Task: estimate the DFT-r2SCAN result for Ti8SnGeN4O2 (Imm2) ((001) plane strained biaxially by -3.6%).
Answer: longest O–neighbour distance in the first coordination sphere 2.270 angstrom and strain component in the direction normal to (001) 2.984 %

Q: What does AM05 give for MoP2 (Cmc21)?
A: The electronic DOS in a window of about ±0.2 eV centered on the Fermi energy is 0.173 states/eV per atom.

Q: What does MS-B86bl give for AsGa3N4 (Pmm2) (at the lattice parameters of InGa3N4)?
A: The electronic DOS in a window of about ±0.2 eV centered on the Fermi energy is 0.130 states/eV per atom.

Task: estimate the mTASK result for La2MnAlO6 (P4/mmm).
Answer: net magnetic moment μ 0.4 μB per atom